Computed values

N-decorated O vacancy near the interface of amorphous HfO2 on amorphous InGa3Zn2O8 (in the amorphous HfO2, 0.2 Å away from interface 1) was studied in HISS (remark: one site in one model; not checked against measurements), where its binding energy (positive if bound) relative to a free N atom (charge 0 before and after) equals 4.02 eV.
an O vacancy with added N near the interface of amorphous Al2O3 on amorphous InGaZnO4 (1.2 Å into the amorphous Al2O3 from interface 1) was studied in HSE06 (remark: one site in one model; includes a wider rearrangement of the stack; not checked against measurements), where its binding energy (positive if bound) relative to a free N atom (charge +1 before and after) equals 2.85 eV and its binding energy (positive if bound) relative to a free N atom (charge 0 before and after) equals 4.62 eV.
N-decorated O vacancy near the interface of amorphous HfO2 on amorphous InGaZn4O7 (in the amorphous InGaZn4O7, 0.9 Å away from interface 2) was studied in HSE06 (remark: one site in one model; includes a wider rearrangement of the stack; not checked against measurements), where its binding energy (positive if bound) relative to a free N atom (charge +1 before and after) equals 4.32 eV.
Within HSE06, N-decorated O vacancy near the interface of amorphous Al2O3 on amorphous InGaZn4O7 (in the amorphous InGaZn4O7, 6.4 Å away from interface 1) (remark: one site in one model; not checked against measurements) is found to have a binding energy (positive if bound) relative to a free N atom (charge 0 before and after) of 3.31 eV and a binding energy (positive if bound) relative to a free N atom (Fermi level at the CBM of amorphous InGaZn4O7) of 4.86 eV.
Within HSE06, defect complex of an oxygen vacancy and an added nitrogen atom near the a-SiO2/a-InGaZnO4 heterointerface (model 2) (in the amorphous InGaZnO4, 6.6 Å away from interface 1) (remark: one site in one model; a nearby site is lower; a lower state of another sort isn't counted; includes a wider rearrangement of the stack; not checked against measurements) is found to have a binding energy (positive if bound) relative to a free N atom (charge +1 before and after) of 4.83 eV.
an O vacancy with added N near the interface of SiO2 on Si3N4 (in the amorphous Si3N4, 0.2 Å away from interface 1) was studied in HSE06 (remark: one site in one model; not checked against measurements), where its binding energy (positive if bound) relative to a free N atom (charge 0 before and after) equals 5.08 eV, its binding energy (positive if bound) relative to a free N atom (Fermi level at the VBM of amorphous Si3N4) equals 5.08 eV and its binding energy (positive if bound) relative to a free N atom (Fermi level at mid-gap of amorphous Si3N4) equals 5.98 eV.
Within HSE06, an O vacancy with added N near the interface of amorphous Al2O3 on amorphous SiO2 (1.2 Å into the amorphous Al2O3 from interface 1) (remark: one site in one model; includes a wider rearrangement of the stack; not checked against measurements) is found to have a binding energy (positive if bound) relative to a free N atom (charge +1 before and after) of 4.74 eV.
Within HISS, N-decorated O vacancy near the interface of amorphous Al2O3 on amorphous InGa3Zn2O8 (in the amorphous Al2O3, 5.2 Å away from interface 1) (remark: one site in one model; not checked against measurements) is found to have a binding energy (positive if bound) relative to a free N atom (charge +1 before and after) of 4.24 eV and a binding energy (positive if bound) relative to a free N atom (charge 0 before and after) of 6.27 eV.
the oxygen vacancy complexed with nitrogen in the vicinity of the interface of amorphous Al2O3 with bixbyite-type In2O3(001) (in the amorphous Al2O3, 5.2 Å away from interface 1) was studied in HISS (remark: one site in one model; the defect moves or rebonds away from this site; includes a wider rearrangement of the stack; not checked against measurements), where its binding energy (positive if bound) relative to a free N atom (charge +1 before and after) equals 4.38 eV.
N-decorated O vacancy near the interface of amorphous HfO2 on amorphous In3GaZn2O8 (in the amorphous HfO2, 0.1 Å away from interface 1) was studied in r2SCAN (remark: one site in one model; a lower structure may be missing; not checked against measurements), where its binding energy (positive if bound) relative to a free N atom (charge +2 before and after) equals 1.42 eV and its binding energy (positive if bound) relative to a free N atom (Fermi level at the CBM of amorphous In3GaZn2O8) equals 2.98 eV.
Within HSE06, N-decorated O vacancy near the interface of amorphous Al2O3 on amorphous In3GaZn2O8 (in the amorphous In3GaZn2O8, 2.6 Å away from interface 1) (remark: one site in one model; includes a wider rearrangement of the stack; not checked against measurements) is found to have a binding energy (positive if bound) relative to a free N atom (Fermi level at the CBM of amorphous In3GaZn2O8) of 4.26 eV.